First-principles data

With PBEsol, we obtain for a zinc-on-aluminum substitution in TiCu3Al2 (P6_3/mmc, no. 194) (1 of 12 replaced) a density of states within about 0.4 eV of the Fermi level of 0.479 states/eV per atom.
Calculations on Sc substituting for Fe in Fe3Ge (Pm-3m) (1 in 24) with HSE06 yield a density of states within about 0.4 eV of the Fermi level of 0.321 states/eV per atom, a spin polarisation near the Fermi level of -37.67 %, a net spin moment of the cell of 65.31 μB and a largest spin moment on one atom of 3.119 μB.
Calculations on Zr4Ti2NbN7 (R-3m) with r2SCAN yield a density of states within about 0.4 eV of the Fermi level of 0.382 states/eV per atom.
With LDA, we obtain for Ba3SrSi8 (P-3m1, no. 164) a density of states within about 0.4 eV of the Fermi level of 0.303 states/eV per atom and an energy of mixing from BaSi2 and SrSi2 in the P-3m1 structure of 3.159 meV/atom.
Calculations on Sr2Ir4SnSb3 (P-4m2, no. 115) with PBEsol yield a density of states within about 0.4 eV of the Fermi level of 0.547 states/eV per atom.
With HSE06, we obtain for a cadmium-on-indium substitution (site 2 of 3) in MgZr2In5 (Pbam, no. 55) (1 of 20 replaced) a density of states within about 0.4 eV of the Fermi level of 0.306 states/eV per atom.
With r2SCAN, we obtain for LaPt4Zn (Cmmm, no. 65) a density of states within about 0.4 eV of the Fermi level of 0.395 states/eV per atom.
Calculations on an iridium-on-cobalt substitution in UCoGa5 (P4/mmm, no. 123) (1 of 4 replaced) with TM yield a density of states within about 0.4 eV of the Fermi level of 0.861 states/eV per atom.
With HSE06, we obtain for a copper-on-silver substitution in SrAgAl6 (P4/mmm, no. 123) (1 of 4 replaced) a density of states within about 0.4 eV of the Fermi level of 0.235 states/eV per atom.
Calculations on a phosphorus-on-tellurium substitution in Sc4As3Te (Cmmm, no. 65) (1 of 4 replaced) with r2SCAN yield a density of states within about 0.4 eV of the Fermi level of 0.239 states/eV per atom.
Calculations on neutral antisite rhodium on the zirconium sublattice in Zr2TiRh3 (Immm, no. 71) (periodic cell with 36 atoms) with PBEsol yield a density of states within about 0.4 eV of the Fermi level of 0.603 states/eV per atom.
Calculations on a silicon-on-gallium substitution in Y2PdGa (P4/mmm, no. 123) (1 of 8 replaced) with r2SCAN+SOC yield a density of states within about 0.4 eV of the Fermi level of 0.528 states/eV per atom.
Calculations on Au3Sb2 (P2_1/c, no. 14) with r2SCAN yield a density of states within about 0.4 eV of the Fermi level of 0.355 states/eV per atom.
Calculations on Al substituting for Sn in a sheet of NbSn2S6 (1 in 8) with r2SCAN yield a density of states within about 0.4 eV of the Fermi level of 0.218 states/eV per atom.
With r2SCAN, we obtain for a chlorine-on-phosphorus substitution (next to 3 Ta and 3 W) in TaW2MoP4 (P-6m2, no. 187) (1 of 16 replaced) a density of states within about 0.4 eV of the Fermi level of 0.433 states/eV per atom.
With HSE06, we obtain for HfZr2N (Cmc2_1, no. 36) a density of states within about 0.4 eV of the Fermi level of 0.455 states/eV per atom.